Simulation summary

trigonal ScIn6GaN8 (P3m1) by LDA → E_form -0.44 eV/atom
cubic Zr2Pt6B (Fm-3m) by OFR2 → E_form -0.75 eV/atom